First-principles data

1. gas-phase ion-pair formation e⁻ + GaCl3(PMe3) → GaCl2(PMe3)⁺ + Cl⁻ + e⁻: ωB97M-V//ωB97X-D3(BJ) (remark: not checked against measurements) reaction threshold energy from thermochemistry at 0 K 6.88 eV
2. the gas-phase dissociative ionization e⁻ + OsMe2 → OsMe + CH3⁺ + 2 e⁻: r2SCAN-D4//ωB97X-D3(BJ) (remark: not checked against measurements) reaction threshold energy from thermochemistry at 0 K 12.86 eV
3. gas-phase DEA channel Ga(CF$_3$)$_2$ + e⁻ → Ga(CF$_3$)⁻ + CF$_3$: r2SCAN-D4//ωB97X-D3(BJ) (remark: not checked against measurements) reaction threshold energy from thermochemistry at 0 K 0.43 eV
4. the gas-phase dissociative electron attachment e⁻ + TaO(OMe)3 → TaO(OMe)2 + OCH3⁻: PBE0-D3(BJ)//ωB97X-D3(BJ) (remark: not checked against measurements) reaction threshold energy from thermochemistry at 0 K 3.42 eV